Within a mean-field microkinetic model on rev-vdW-DF2 (worse than guessing on published processes), thermal ALD of PtSi on Si-terminated PtSi(011) (axes b < a < c) from Pt(CH3)3Cp, then SiH3N(CH3)2 (doses: 10 Pa for 2 s then 100 Pa for 10 s, with 5 s purges) (remark: this model missed its lab check; the model has no sink for the precursor's carbon, so any that stays limits growth; saturation is unsure, as dense layers rebuild the surface; no growth of PtSi, with solid SiC favoured; that may be false, as this functional puts deposition too far uphill; not yet steady) is found to have a net Pt loading per cycle at T = 100 °C of 0.00 atoms/nm² and a net Si loading per cycle at T = 100 °C of 0.00 atoms/nm².

Within B2GP-PLYP-D3(BJ)//ωB97X-D3(BJ), gaseous AlH3(OMe2) (name: (dimethyl ether)trihydridoaluminium) (remark: not checked against measurements) is found to have an IP_vert of 9.87 eV and an adiabatic ionization energy of 8.61 eV.

Within PBE0-D3(BJ), the gas-phase reaction SnCl(OiPr)3 → Sn(OiPr)3 + Cl is found to have a BDE at 298 K of 364.3 kJ/mol and a reaction entropy at 298 K and 1 bar of 129 J/(mol K).

A Zn atom (bonded to 4 O; 3.74 Å from the defect) at an O vacancy (charge +2; the missing O was bonded to 4 Zn; nearest metals Zn at 2.4 Å, Zn at 2.5 Å, Zn at 2.5 Å, Zn at 2.7 Å and Zn at 3.6 Å) in amorphous Ga-Zn oxide (Ga:Zn = 1:5) was studied in r2SCAN (remark: such values missed their lab check; a learned potential made the glass), where its ⁶⁷Zn C_Q equals -23.6 MHz and its electric field gradient asymmetry parameter equals 0.86.

Within PBEsol on r2SCAN+rVV10 geometries, Sc-doped 180° (010) domain wall (Sc on the Hf site) in the polar orthorhombic Pca2_1 phase of HfO2 (unflipped tetragonal distortion, zero polar-layer shift across the wall, q = -1, defect at x = 0, y = 0, z = 0 of the nonpolar parent cell, areal density 1/(53 Å²) on the wall) (remark: not checked against measurements; uncorrected for its images' field, which can attract the wall) is found to have a defect-to-DW binding energy (positive means attraction) of 0.001 eV and an absolute value of the defect energy difference between the two domains of 0.001 eV.

Within r2SCAN+rVV10, Mg/Zr co-doped zinc-blende AlN (16.7% Mg and 16.7% Zr, as fractions of cation sites) (fully relaxed Al32Mg8Zr8N48 supercell, one special quasi-random structure) (remark: not checked against measurements) is found to have a lattice parameter a of 4.521 Å.

B-doped, O-deficient tetragonal HfO2 (P42/nmc) with B on 6.25% of cation sites and compensating vacancies on 1.56% of O sites (fully relaxed Hf30B2O63 supercell, one special quasi-random structure) was studied in r2SCAN+rVV10 (remark: the tetragonal cell is distorted, and is tetragonal only on average), where its volume per cation equals 32.96 Å3.

Within DD-r2SCAN, the Re_Ga defect in beta-gallium(III) oxide (C2/m, monoclinic) (lowest-energy structure taken separately for each charge) (remark: the supercell may bias an open shell's anisotropy; not checked against measurements) is found to have an algebraically smallest eigenvalue of P_ij, the elastic dipole tensor, in the +1 charge state with E_F at the valence-band edge (positive if the crystal expands) of 4.6 eV, an elastic dipole tensor, middle principal component, q = +1, E_F at VBM, positive if the defect expands the lattice of 6.9 eV and a highest principal component of the elastic dipole tensor, P_max (charge state +1, Fermi level at the valence band maximum, positive for expansion of the host) of 7.2 eV.